DFT results

SevenNet-0 (machine-learned potential) run on Y3AlSb4 [R3m] finished: E_form = -0.48 eV per atom